First-principles data

Compound	Space group	Functional	Remark	Enthalpy of formation [eV atom⁻¹]
Pt5PdGe3	Amm2, #38	r2SCAN+rVV10	doubtful: it includes the strain energy of another functional's geometry	-0.4
ZnCdTe2	R3m, #160	vdW-DF-C09	-	-0.3
ZrZnO3	Pnma, #62	DFT (LDA)	doubtful: it includes the strain energy of another functional's geometry	-2.9
Ga5FeLa	P4/mmm, #123	DFT (PBEsol)	not the ground state; doubtful	-0.4
Nb3HfC4	Pm-3m, #221	DFT (LDA)	-	-0.7
K3Al2GaSb3H3	Cm	DFT (LDA)	doubtful: it includes the strain energy of another functional's geometry	-0.4
VNbC	P4/nmm, #129	DFT (r2SCAN)	-	-0.6
BiAlO2	C2/m, #12	DFT (r2SCAN)	-	-2.0
CGe2Si2	R3m, #160	optB86b-vdW	doubtful: it includes the strain energy of another functional's geometry	0.4
Al3PSb2	P3m1	LAK	-	-0.3
AlGaIn2Sb3P	Cm, #8	vdW-DF	-	-0.2
In2TeSSe	Cc, #9	PBEsol+D3(BJ)	doubtful: it relaxed to a cell whose proportions differ from the given one's by over 8%	-0.4